Calculated properties

Ru(dmbd)(CO)3 adsorbed on Al-terminated RuAl(100) precovered with 6.2 CH3 per nm², 1.61 nm² cell, dmbd: 2,3-dimethylbutadiene by optB88-vdW//rev-vdW-DF2 (remark: the same calculation in rev-vdW-DF2 missed its lab check on clean surfaces) -> adsorption energy (negative if bound) -0.87 eV
amorphous In-Ga oxide (In:Ga = 1:5), Ga atom (neighbours O at 1.84, 1.84 and 1.84 Å; H at 1.62 Å; nearest metal In at 2.98 Å; 1.59 Å from the defect) at an O vacancy holding one H (charge +1; as H on metal; the missing O was bonded to 1 In and 2 Ga; nearest metals Ga at 1.6 Å, In at 2.3 Å, Ga at 2.7 Å, Ga at 2.9 Å and Ga at 3.2 Å) by LAK ΔSCF on r2SCAN geometries (remark: not checked against measurements; a learned potential made the glass; includes a lasting rearrangement of the glass; without the cell's charged background, about 0.2 eV higher per unit of positive charge) -> core-level Ga 2p binding-energy shift (relative to its element's mean in the defect-free film) 0.34 eV